According to DFT-LDA, a (100) slab of orthorhombic Cl1 La1 Se1 (space group Pnma, #62) (thickness t = 18.8 Å) has an ionization potential of 5.98 eV.
At the DFT-LDA level, a nanosheet of monoclinic ordered HfS1.5Se0.5 (space group Pm, #6) (1L nanosheet) shows an ionization potential of 6.21 eV.
According to r²SCAN, a (100) slab of orthorhombic Ba2 Bi2 Cd1 (space group Cmc21, #36) (thickness t = 7.5 Å) has an ionization potential of 3.60 eV.
At the HSE level, a (110) slab of orthorhombic Mg1 Sb2 Sn2 (space group Cmc21, #36) (thickness t = 9.1 Å) (remark: doubtful: this k-mesh is coarse for a metal) shows an ionization potential of 4.25 eV.
According to GGA-PBEsol, a (100) slab of monoclinic Pb3 S1 Se2 (space group P21/m, #11) (thickness t = 14.8 Å) has an ionization potential of 4.72 eV.
At the GGA-PBEsol level, a (001) slab of triclinic Mg1 O3 Ti1 (space group P-1, #2) (thickness t = 10.1 Å) shows an ionization potential of 7.00 eV.
At the r²SCAN level, a (100) slab of tetragonal K2 Na1 O4 Sb1 (space group I-4, #82) (thickness t = 9.2 Å) shows an ionization potential of 6.33 eV.
According to r²SCAN, the (0001) surface of NiGeO3 (space group R-3) (18.2 Å film) has an ionization potential of 5.36 eV.
According to GGA-PBEsol, the (110) surface of RbNa4I5 (space group C2/m) (8.8 Å film) has an ionization potential of 5.84 eV.
According to GGA-PBEsol, a (11-20) slab of rhombohedral Al1 H6 Pr1 (space group R-3m, #166) (thickness t = 9.4 Å) has an ionization potential of 4.16 eV.
At the r²SCAN level, a (100) slab of tetragonal CsTcO4 (thickness t = 9.0 Å) shows an ionization potential of 7.54 eV.
According to GGA-PBEsol, a (100) slab of tetragonal ordered In0.2Al0.8P (space group I-4, #82) (thickness t = 8.8 Å) has an ionization potential of 5.57 eV.